Simulation summary

tetragonal CoPd4Zn in P4/mmm was studied in PBEsol+DMFT, where its largest lasting moment of a d shell in the paramagnet equals 1.884 μB and its largest instantaneous moment of a d shell equals 1.986 μB.